Simulation summary

According to HSE, V_O + H near the interface of a-Al2O3 on a-InGaZnO4 (z = 0.4 Å into amorphous Al2O3, with z = 0 at interface 2) (remark: one site in one model; includes a wider rearrangement of the stack; an unsure charge correction; a lower structure may be missing; the passivant doesn't stay bonded at the defect; not checked against measurements) has a H binding energy relative to interstitial H 5.2 Å into a-Al2O3, positive if bound, EF at the VBM of a-InGaZnO4 of 0.68 eV and a binding energy versus interstitial H 5.2 Å into amorphous Al2O3, positive if bound, n-type limit with EF at the a-InGaZnO4 CBM of 0.68 eV.